HfVO4 (space group P4/mmm) by GGA-PBEsol => formation energy per atom -2.82 eV atom⁻¹
W3MoSi8 (space group C2/m) by GGA-PBE (remark: doubtful: it includes the strain energy of another functional's geometry) => formation energy per atom -0.39 eV atom⁻¹
LiBaPrTeO6 (space group F-43m) by GGA-PBE => formation energy per atom -2.21 eV atom⁻¹
HfGeO4 (hafnium germanate) (space group I-4m2) by LDA => formation energy per atom -2.86 eV atom⁻¹